HSE06 run on Na₆Te₂O₈FCl (Fm3̄m) finished: calculated band gap = 4.77 eV
LDA run on Ta₃ZrSi₄ (Pmmm), at the lattice parameters of NbTa₃Si₄ finished: calculated band gap = 0.00 eV
r2SCAN run on HfPbO₂S (P4/mmm), pressure: 3 GPa finished: calculated band gap = 1.75 eV
PBE+D2 run on TiN (Fm-3m), on the lattice of ZrN finished: calculated band gap = 0.00 eV; vs observed: unstrained TiN (phase not stated): band gap 0 eV (metallic, no gap)